NaNS₃ [#167] by DFT-PBEsol → density 2.426 g/cm³, mean distance to the nearest neighbour 1.912 Å, lattice constant a 6.750 Å, mean distance from the S site to its first shell of neighbours 1.683 Å
Ba₄AsSe₂I [#10] by DFT-HSE06 → computed smallest direct gap 0.994 eV
SrPdRhGe₂ [#119] by LDA (VWN) → computed band gap 0.0 eV
AsO2 [C2/c] by DFT-HSE06 → computed smallest direct gap 3.520 eV
Mg₂ZnAs₂ [#156] by DFT-r2SCAN → energy of formation -0.6 eV/atom
ScIrGa₂ [#63], under 3 GPa pressure by DFT-PBEsol → density of states within about 0.2 eV of the Fermi level 0.588 states/eV per atom
KRhS2 [R-3m] by TASK → computed band gap 1.5 eV
CsYIn₂Br₆ [#146] by WC → lowest optical phonon at the zone centre (negative if imaginary) 29.41 cm⁻¹
Li₂TeBr₆ [#148] by DFT (LDA) → energy of formation -1.4 eV/atom
Ta₃VRh₄ [#139] by PET-OMat-S (machine-learned potential) (remark: without LO-TO splitting) → top optical phonon 216 cm-1
Mg2Zn3STe4 [R3m] by DFT-PBEsol → bulk modulus 48 GPa
BaSO₃ [#11] by HISS → computed band gap 6.6 eV
GaAl3Sb4 [Pm] by DFT-PBEsol → density 4.542 g/cm³, mean distance to the nearest neighbour 2.659 Å, lattice constant a 7.145 Å, lattice constant b 4.344 Å, lattice constant c 7.510 Å, β of the conventional cell 90.02 °
Au₅Ag [#10] by HSE03 → volume 18 Å³/atom
Pd₂CuSn₄ [#166] by DFT-r2SCAN → lattice constant a 4.304 Å, lattice constant c 27.21 Å, density 8.573 g/cm³, mean distance to the nearest neighbour 2.674 Å, shortest distance from Cu to its first shell of neighbours 2.594 Å, longest distance from Cu to its first shell of neighbours 2.779 Å
Cu₃CdZn₂Te₆ [#156] by DFT-r2SCAN (remark: without LO-TO splitting) → top optical phonon 191 cm-1
Au₂TiSe₃ [#44] by DFT-r2SCAN → hole mass (harmonic mean over directions) 0.412 m_e
WCu₂Ni [#47] by PET-OMat-S (machine-learned potential) (remark: without LO-TO splitting) → top optical phonon 239 cm-1
Ba₂PdGa [#160] by DFT-HSE06 → energy of formation -0.6 eV/atom
ordered AgScS₁.₅Se₀.₅ [#5], ε_biax = -1% in the (001) plane by DFT-PBEsol (remark: without LO-TO splitting) → top optical phonon 354 cm-1
Hg₂OS [#8], fixed Cd₂OS cell by SevenNet-l3i5 (machine-learned potential) (remark: without LO-TO splitting) → top optical phonon 486 cm-1
WGe₂ [#180], fixed CrGe₂ cell by DFT-HSE06 → lowest optical phonon at the zone centre (negative if imaginary) 132.8 cm⁻¹
V₂CGe MAX phase by WC → density of states within about 0.2 eV of the Fermi level 0.647 states/eV per atom
GePb2Te3 [P-3m1], at 6 GPa by vdW-DF3-opt1 → volume 28 Å³/atom